crystal	case	method	remark	result
non-crystalline SiO2 carrying 4.1 OH per nm² of surface	N atom (in C10H31N5Ta; bonded to 2 C and Ta; one of 4 alike) of reacted Ta(NMe2)5 (turned into C10H31N5Ta (with H from the slab, on O)), coverage 0.69 per nm²	r2SCAN+rVV10	one small patch, and a learned potential made the glass; the surface is metastable, as it has a lower form; other products may be lower	d(N–C) 1.45 Å; d(N–Ta) 2.05 Å; height relative to the topmost heavy atom of the surface before adsorption 1.3 Å
non-crystalline InGaZnO4 carrying 6.9 OH per nm² of surface	N atom (bonded to 2 C and Sn, and to Ga of the surface; one of 2 alike) of intact adsorbed Sn(NMe2)4, coverage 0.86 per nm²	r2SCAN+rVV10	one small patch, and a learned potential made the glass; the surface is metastable, as it has a lower form; at best metastable, as a reacted form is lower	d(N–C) 1.48 Å; d(N–Sn) 2.13 Å; nitrogen–gallium bond distance to the surface 2.29 Å; height relative to the topmost heavy atom of the surface before adsorption 0.0 Å